Cd4As7P (P1)
functional: AM05
remark: doubtful: it includes the strain energy of another functional's geometry
mixing energy relative to CdP2 and CdAs2 in the Pna21 structure: 9.572 meV/atom